DFT results

## an isolated pair of neutral Al and Ca atoms, lowest electronic state found, head-on collision, by centre-of-mass energy
scalar-relativistic ωB97M-V results
remark: not checked against measurements
minimum approach distance at an energy of 1000 eV: 0.4257 Å
minimum approach distance at an energy of 3000 eV: 0.2642 Å

## Ge on N's site in free-standing monolayer h-BN
r2SCAN+rVV10 results
remark: the conduction band edge is a weakly bound state; such values missed their lab check
donor ionization energy (+/0): 4.98 eV
(0/−) level's depth below the conduction band minimum: 2.48 eV

## amorphous SiO$_{2}$ surface bearing 4.1 OH groups per nm², reaction [C5H13O2Si]* + Mo(PhEt)2 → [C5H13O2Si]Mo(PhEt)* + PhEt (Mo(PhEt)2 = bis(ethylbenzene)molybdenum) at a full inhibitor layer of trimethoxy(propyl)silane (bound by Si(nPr)(OMe)3 + H* → SiC5H13O2* + CH4O; 2.8 per nm²), less one molecule per cell,, 1.45 nm² surface unit cell
HSE06-D3(BJ)//r2SCAN+rVV10 results
remark: not checked against measurements; from a constrained structure, not a true saddle; one patch of a glass that a learned potential made; the constraint may raise the top; the slab has a lower form
apparent activation energy relative to the separated reactants: 1.93 eV
activation barrier relative to the adsorbed state: 2.86 eV

## W(110) bearing 3.5 terrace Cl per nm², etch step *WOCl3 + *Cl → WOCl4(g) (the W is an adatom, and takes Cl from the terrace), surface unit cell of 1.13 nm²
rev-vdW-DF2//r2SCAN+rVV10 results
remark: not checked against measurements; its electronic state is in doubt
desorption energy of the gaseous product relative to its most stable adsorbed state found: 4.60 eV

## a-In–Ga–Zn–O with cation ratio In:Ga:Zn = 1:3:6, O atom (bonded to 1 Ga and 3 Zn; 3.27 Å from the defect) at an O vacancy (charge +2; the missing O was bonded to 4 Zn; nearest metals Zn at 2.2 Å, Zn at 2.3 Å, Zn at 2.5 Å, Zn at 2.6 Å and Zn at 2.7 Å)
r2SCAN meta-GGA results
remark: such values missed their lab check; a learned potential made the glass
¹⁷O quadrupolar coupling constant C_Q: 2.37 MHz
quadrupolar asymmetry parameter η$_{Q}$: 0.43

## Zn-site Al with added H close to the a-Al$_{2}$O$_{3}$/a-InGaZn$_{4}$O$_{7}$ interface, 2.3 Å from interface 1 on the amorphous InGaZn$_{4}$O$_{7}$ side
HISS results
remark: one site in one model; not checked against measurements
energy gain on capture of a free H atom (positive if bound), Fermi level at the a-InGaZn$_{4}$O$_{7}$ valence band maximum: 5.46 eV
energy gain on capture of a free H atom (positive if bound), Fermi level at the centre of the a-InGaZn$_{4}$O$_{7}$ gap: 3.76 eV
dissociation energy for release of a free H atom, E$_{F}$ = E$_{CBM}$ of a-InGaZn$_{4}$O$_{7}$: 2.06 eV

## O atom adsorbed on Ru(0001) at an O precoverage of 7.9 nm⁻², 1.02 nm² surface supercell
rev-vdW-DF2 results
Bader net charge Q$_{ads}$: -0.78 e
work function change upon adsorption, ΔΦ: 0.14 eV
largest harmonic frequency of the adsorbed species: 529 cm⁻¹

## N$_{2}$H$_{4}$* → 2 NH$_{2}$* on O-precovered Mo(110) (10.7 O/nm²), 1.12 nm² surface supercell
r2SCAN+rVV10//rev-vdW-DF2 results
remark: the same calculation in rev-vdW-DF2 missed its lab check on clean surfaces' barriers; the layer has a lower arrangement that the search missed; any barrier to entering the layer is left out
apparent activation energy relative to the gas-phase reactant: -1.07 eV

## anatase TiO2 with 2 Nd for Ti and 1 O vacancy in 12 formula units, lowest arrangement found, stress-free, space group P1, the ideal anatase cell's axes a ≤ b, single domain at 0 K and fixed strain
DFT-LDA results
remark: the same calculation in r2SCAN+rVV10 missed its lab check; the anatase cell is partly reconstructed
smallest principal static dielectric constant ε$_{s}$,min: 19.9
intermediate principal static dielectric constant: 24.7
highest principal value of the static permittivity tensor: 27.9

## Ta(NtBu)(NEt2)3 adsorbed on a free monolayer of MoS2, with one top S in 16 missing, molecular adsorption, coverage 0.72 nm⁻²
r2SCAN+rVV10 results
remark: the gap nearly closes, so it's sensitive to the cell and method
sum of the net atomic Bader charges over the adsorbate: 0.04 e
VL shift upon adsorption: -0.32 eV

## polar o-phase (Pca21) ZrO$_{2}$ (011) film with 8 layers of metal ions and vacuum on both sides, polar c axis, 1 O replaced by 2 Cl apiece on each surface per 38 Å² cell, faces labeled by the as-cut polarization
r2SCAN+rVV10 results
remark: not checked against measurements; the film left that phase as it relaxed, and what it became depends on the search; the k-mesh can miss a band edge
ionization energy at the positive polar face: 8.27 eV
ionisation energy at the polarisation's negative face: 8.26 eV
electron affinity χ of the positively poled surface: 4.27 eV
electron affinity χ of the negatively poled surface: 4.27 eV
computed energy gap (counting any surface states): 3.99 eV

## amorphous In-Ga-Zn oxide (In:Ga:Zn = 3:1:2), In atom (with a share of the trapped electrons; neighbours O at 2.05, 2.10 and 2.23 Å; nearest metal In at 2.82 Å; 4.08 Å from the defect) at an O vacancy holding one H (charge -1; as H on metal; the missing O was bonded to 3 In and 1 Zn; nearest metals Zn at 1.7 Å, In at 2.1 Å, In at 2.4 Å, In at 2.5 Å and In at 3.5 Å)
HSE06 on r2SCAN geometries results
remark: such values missed their lab check, which had only other elements; a learned potential made the glass; it may ionize in a larger cell; metals trap two of the electrons, and in HSE06 such forms are almost never as stable as charge +1; the sign means little, as η is near 1
¹¹⁵In C_Q: -324 MHz
quadrupolar asymmetry parameter η$_{Q}$: 0.86

## interfacial Mn at coincident Ru(0001)/3C-SiC(111) (Si-terminated), one solute per 0.76 nm² of interface, lattice-matched at 4:3 surface cells with a 30° twist, mismatch strain of 1.4% and 1.4% taken up by SiC
RPBE results
remark: the same calculation in r2SCAN missed its lab check; an idealized interface, with no sites tried inside the SiC
Rice-Wang ΔW$_{sep}$ per solute, solute retained on the cleaved Ru surface (< 0 embrittling): -0.03 eV

## common salt (space group Fm$\bar{3}$m), cleavage along the (210) plane, separated between two adjacent mixed Na–Cl layers, originally 1.25 Å apart
PBEsol on rescaled r2SCAN geometries results
remark: not checked against measurements
Griffith work of fracture after relaxation in a 1×1 in-plane cell (both fracture surfaces together): 0.560 J m⁻²
ideal work of separation W$_{sep}$ to create two unrelaxed surfaces: 0.624 J m⁻²
critical stress σ$_{c}$ for rigid cleavage, estimated at the r²SCAN peak-stress opening: 3.68 GPa

## the reaction HCN* → CN* + H* on Ir(111)
rev-vdW-DF2 results
TS C···H distance (bond cleavage): 1.32 Å
magnitude of the TS imaginary frequency with the slab atoms held fixed: 492 cm⁻¹
net adsorbate charge at the transition state from Bader analysis: -0.50 e
ΔZPE‡ (forward): -0.16 eV

## aqueous-phase reaction SiH$_{2}$(OH)-Si(GeH$_{3}$)$_{3}$ + F⁻ (Si–Si cleavage, SiGe cluster model), with 3 extra explicit water molecules and 1 M etchant, via an associative route
ωB97M-V/SMD//B3LYP-D4 results
remark: this method missed its lab check
ΔE$_{el}$(separated reactants → reactant complex): -47.6 kJ/mol
electronic energy change from the separated reactants to the first transition state (forming the Si-F bond): -34.9 kJ/mol
electronic energy of the first intermediate (adduct) relative to the separated reactants: -52.6 kJ/mol
relative electronic energy of TS2 (Si–Si scission, separated reactants = 0): -48.9 kJ/mol
electronic energy of the bond-cleaved second intermediate (new substituent at the center) measured from the reactants at infinite separation: -61.2 kJ/mol
ΔE(TS3, H transfer) relative to isolated reactants: -29.5 kJ/mol

## Al-for-Sc substitution at the CSL interface of Al$_{3}$Sc(111) and Ti-terminated TiN(111), one antisite in an interface area of 0.87 nm², surface-cell ratio 1:4, relative rotation 0°, mismatch accommodated in TiN (-3.4%, -3.4%)
DFT (PBEsol) results
remark: the same calculation in r2SCAN missed its lab check; an idealized interface, with no sites tried inside the TiN; the conductor would break within itself first
antisite-induced change in W$_{sep}$ per atom, Rice–Wang thermodynamic model, antisite on the Al$_{3}$Sc fracture surface (negative if embrittling): 0.67 eV

## gas-phase abstraction Cu(acac)2 + OH → Cu(CH3C(O)CHC(CH2)O)(acac) + H2O, acac: acetylacetonate
transition-state theory with Eckart tunneling on ωB97M-V//ωB97X-D3(BJ) results
remark: not checked against measurements
log10(k$_{∞}$/cm³ molecule⁻¹ s⁻¹) at 100 °C: -12.5
log10(k$_{∞}$/cm³ molecule⁻¹ s⁻¹) at 200 °C: -12.5
log10(k$_{∞}$/cm³ molecule⁻¹ s⁻¹) at 300 °C: -12.5
log10(k$_{∞}$/cm³ molecule⁻¹ s⁻¹) at 400 °C: -12.5

## wurtzite gallium mononitride, gallium-on-nitrogen antisite defect, charge +3, spin 1/2, about Cs symmetry, nucleus: Ga with 3 N at 1.85 to 1.99 Å and 1 Ga at 2.39 Å, 2.39 Å from the atom with the most spin, mean of 2 alike
DD-PBE0 on HSE06 geometries results
remark: this charge is never the stable one
⁶⁹Ga quadrupolar coupling constant C$_{Q}$: 75.0 MHz
Voronoi atomic spin population ρ: 0.059 electrons

## TiO$_{2}$ (brookite, 16 f.u.) with Gd-for-Ti substitution (×2) and O vacancy (×1), space group P1, fully optimized lattice, most stable atomic arrangement found
r2SCAN+rVV10 results
remark: not checked against measurements; the brookite cell is partly reconstructed; the brookite cell's phonons weren't tested
avg. bond distance for Ti: 1.922 Å
effective co-ordination number of titanium: 5.3
avg. bond distance for Gd: 2.267 Å
effective co-ordination number of gadolinium: 6.2

## perovskite compound BaTiO$_{3}$, film orientation: (001), biaxial strain: 0%, SG: R3m, axes: pseudocubic, a ≤ b
DFT-LDA results
remark: the same calculation in PBEsol on the r2SCAN+rVV10 structure missed its lab check
optical dielectric constant along the a axis: 6.27
ε$_{∞}$ (E ∥ b): 6.27
clamped-ion dielectric constant in the c direction: 6.30

## gaseous PtCp(OH), name: (cyclopentadienyl)(hydroxo)platinum
r2SCAN-D4//ωB97X-D3(BJ) results
electronic energy of the triplet state with respect to the singlet state: 0.41 eV

## Cu (space group Fm-3m), Ag on Cu's site
RPBE on r2SCAN geometries results
remark: not checked against measurements
E$_{sol}$(Ag) vs. bulk Ag: 0.46 eV

## a-In–Ga–Zn–O with cation ratio In:Ga:Zn = 2:2:1, In atom (neighbours O at 2.10, 2.11, 2.15, 2.16, 2.29 and 2.41 Å; nearest metal In at 3.15 Å), quenched, defect-free, sample ID 8
r2SCAN meta-GGA results
remark: not checked against measurements; a learned potential made the glass
initial-state In 1s core-level binding energy shift relative to the In average in the defect-free film: -0.24 eV